Calculated properties

Formula & Case & Theory & Remark & Electron affinity χ [eV] \\
\hline
BiSb$_{3}$Se$_{6}$ & 2D sheet & hybrid DFT (HSE06) & doubtful: the cells may differ in a second way, such as a distortion that only some of them made, so their differences needn't come from the stated change & 3.83 \\
MoSeTe & 2D sheet & hybrid DFT (HSE06) & - & 3.66 \\